Simulation summary

With DFT (r2SCAN), we obtain for Ti3IrGa5 (P-62m, #189) a maximum local magnetic moment of 0.37 μB, a magnetization of 0.00 T, a modulus of the electron spin polarization P(E_F) of 0.0 % and a magnetic energy difference ΔE = E_other − E_FM (lowest-energy other order) of -6.9 meV per magnetic atom.

With DFT (r2SCAN), we obtain for InRhV2O8 (C2/m, #12) a crystallographic density D_x of 4.87 g/cm³, a decomposition energy ΔE_d (compound minus competing phases) of -8 meV per atom and a cohesive energy of the solid of 5.40 eV/atom.

Calculations on TbMgNi (Cmcm, #63) with DFT (PBEsol) yield a crystallographic density D_x of 6.49 g/cm³ and an electronic density of states at the Fermi level N(E_F) of 0.70 per eV per atom.

With DFT (r2SCAN), we obtain for HfSnO4 (Cmmm) (remark: without LO-TO splitting) a highest Γ-point phonon frequency of 778 1/cm.

Calculations on Gd2Ir6C (Fm-3m, #225) with DFT (r2SCAN) yield a mean atomic volume of 15.4 Å³ per atom.

Calculations on Li2(OH)I (Pnma, #62) with DD-r²SCANH with spin-orbit coupling yield a calculated band-gap energy of 6.90 eV.

Calculations on the (001) surface of Hg5In2Te8 (P-4m2) with DFT (PBE) yield a WF of 5.11 eV.

With DFT (r2SCAN), we obtain for ordered K0.875Na0.125ScCl2F2 (Fmm2, #42) a ΔE_f of -3.19 eV/atom.

Calculations on inverse perovskite Sc3InN(110) surface with DFT (PBE) yield a specific surface energy of 1.74 J m-2.

Calculations on the Si(111) surface with 2/3 ML H and 1/3 ML SH at a strain of −1.9% with hybrid DFT (HSE06) yield an ionisation potential of 5.08 eV and an electron affinity χ of 4.16 eV.

Calculations on NaLuO2 (I4_1/amd, #141) with DFT (r2SCAN) yield a ΔE_f of -3.05 eV/atom.

With DFT (r2SCAN), we obtain for trisodium vanadate (P2_1/c, #14) a mean atomic volume of 12.8 Å³ per atom.